According to PBE0-D3(BJ)/SMD//B3LYP-D4, the aqueous-phase reaction SiF$_{3}$-OSi(OH)$_{3}$ + H2O (+ CH3COOH) breaking the Si-O bond (cluster model of SiO$_{2}$) (3 further explicit waters, etchant at 1 mol/L, associative path) (remark: this method missed its lab check) has a Gibbs energy of the fourth transition state relative to the separated reactants (Si-O breaks, 25 °C) of 37.3 kJ/mol and a Gibbs energy of the product complex relative to the separated reactants (25 °C) of 22.0 kJ/mol.
At the ωB97M-V/SMD//B3LYP-D4 level, hydrolysis of the Si–O bond in the SiO$_{2}$ cluster model SiF$_{3}$-OSi(OH)$_{3}$ by H2O in aqueous solution (4 further explicit waters, in pure water, associative path) (remark: this method missed its lab check) shows a Gibbs energy of the fourth transition state relative to the separated reactants (Si-O breaks, 25 °C) of 35.1 kJ/mol and a Gibbs energy of the product complex relative to the separated reactants (25 °C) of 16.8 kJ/mol.